Simulation summary

r2SCAN with HSE06's shift gives GeSbTe glass (atomic ratio Ge:Sb:Te = 38:22:40) (remark: a learned potential made the glass; this method failed a lab check: Tauc gap, between like materials) a calculated Tauc optical gap of 0.383 eV.

r2SCAN with HSE06's shift gives GeSbTe glass (atomic ratio Ge:Sb:Te = 9:29:62) (remark: a learned potential made the glass; this method failed a lab check: Tauc gap, between like materials) a calculated Tauc optical gap of 0.713 eV.

r2SCAN with HSE06's shift predicts that GaTe glass (atomic ratio Ga:Te = 12:88) has a calculated Tauc optical gap of 0.636 eV.

r2SCAN with HSE06's shift gives amorphous Ge34Sb20Te30S16 (remark: a learned potential made the glass; this method failed a lab check: Tauc gap, between like materials) a calculated Tauc optical gap of 0.482 eV.

r2SCAN with HSE06's shift predicts that AsTeSe glass (atomic ratio As:Te:Se = 40:39:21) (remark: a learned potential made the glass; this method failed a lab check: Tauc gap, between like materials) has a calculated Tauc optical gap of 0.905 eV.

r2SCAN+U with HSE06's shift predicts that Si$_{24.6}$La$_{10.5}$O$_{64.9}$ glass (remark: a learned potential made the glass) has a calculated Tauc optical gap of 6.518 eV and a refractive index at a wavelength of 633 nm of 1.678.

r2SCAN with HSE06's shift gives amorphous Ga7Te78Se15 a calculated Tauc optical gap of 0.765 eV.

r2SCAN with HSE06's shift predicts that SbTeS glass (atomic ratio Sb:Te:S = 24:17:59) has a calculated Tauc optical gap of 1.422 eV and a refractive index at a wavelength of 1550 nm of 2.793.

r2SCAN with HSE06's shift predicts that InTeSe glass (atomic ratio In:Te:Se = 11:39:50) has a calculated Tauc optical gap of 0.971 eV and a refractive index at a wavelength of 1550 nm of 3.500.

r2SCAN with HSE06's shift predicts that GeTeSe glass (atomic ratio Ge:Te:Se = 5:66:29) has a calculated Tauc optical gap of 0.847 eV.

r2SCAN with HSE06's shift predicts that SbTeSe glass (atomic ratio Sb:Te:Se = 8:82:10) has a calculated Tauc optical gap of 0.636 eV.

r2SCAN+U with HSE06's shift gives Si$_{19.2}$La$_{11.2}$Al$_{5.8}$O$_{63.8}$ glass (remark: a learned potential made the glass) a calculated Tauc optical gap of 6.270 eV and a refractive index at a wavelength of 633 nm of 1.723.

r2SCAN with HSE06's shift gives SbSeS glass (atomic ratio Sb:Se:S = 17:68:15) a calculated Tauc optical gap of 1.620 eV and a refractive index at a wavelength of 1550 nm of 2.710.

r2SCAN with HSE06's shift gives amorphous Sb25Se75 a calculated Tauc optical gap of 1.456 eV and a refractive index at a wavelength of 1550 nm of 2.925.

r2SCAN+U with HSE06's shift gives Si–La–Al–O–N glass (24.8 at.% Si, 10.9 at.% La, 3.1 at.% Al, 42.2 at.% O and 19 at.% N) (remark: a learned potential made the glass) a calculated Tauc optical gap of 4.712 eV and a refractive index at a wavelength of 633 nm of 1.855.

r2SCAN with HSE06's shift predicts that SbS glass (atomic ratio Sb:S = 27:73) has a calculated Tauc optical gap of 1.931 eV and a refractive index at a wavelength of 1550 nm of 2.532.